We ran r²SCAN+rVV10 on W-for-Ni substitution at the NiAl(110)‖bilayer-graphene coincidence interface (substituting on the most compressed Ni site, one solute atom per 1.04 nm², matched at 9:20 surface cells, rotated by 30°, graphene strained by 0.8% and -1.2%) (remark: not checked against measurements; an idealized interface, with no sites tried inside the graphene) and found that its energy of the segregated solute minus that of the solute on a substitutional site in bulk NiAl is 0.13 eV.